DFT results

Q: What does DFT (PBEsol) give for the (100) surface plane of LaCuIrGe2 (lanthanum copper iridium germanide) (space group I-4m2, no. 119) (6.3 Å thick layer)?
A: The mean density of states in a window of roughly ±0.2 eV centred on EF is 0.528 states/eV per atom.

Q: What does vdW-DF3-opt2 give for the (101) surface of Y5RhPd4 (space group P4/mmm) (13.5 Å film)?
A: The mean density of states in a window of roughly ±0.2 eV centred on EF is 0.579 states/eV per atom.

Task: estimate the DFT (PBEsol) result for intermetallic Y2RhSn (space group P2_1/m, no. 11).
Answer: mean density of states in a window of roughly ±0.2 eV centred on EF 0.510 states/eV per atom, G_VRH 29.21 GPa, polycrystalline Young's modulus (Hill) 77.96 GPa, Poisson's ratio νH in the Hill approximation 0.334, longitudinal sound speed in the polycrystalline material 4.125 km s⁻¹ and polycrystalline transverse sound velocity 2.057 km s⁻¹

Task: estimate the vdW-DF-cx result for a sheet of 1T-TaS2 (space group P-3m1) (3 layers).
Answer: mean density of states in a window of roughly ±0.2 eV centred on EF 0.545 states/eV per atom